Calculated properties

Formula  Space group  Method  Bulk modulus B [GPa]
Sc6IrO12  R-3  r2SCAN meta-GGA  178
Ca3Cu2Ga9  Immm  SevenNet-l3i5 (machine-learned potential)  52
HfWTi2O8  Cmmm, #65  DFT (PBEsol)  235
Cu2CdSiS2Se2  Fmm2  DFT (PBEsol)  77